Simulation summary

With r2SCAN meta-GGA, we obtain for the Se_P–H_i pair in zinc-blende InP (charge 0, C3v symmetry, local vibrational mode: the highest of 2 found about its light atoms, mainly a stretch of In-H) a share of the mode's kinetic energy (on the defect's H) of 0.99 and an angle of the motion from a ⟨111⟩ direction (for the defect's H) of 0 degrees.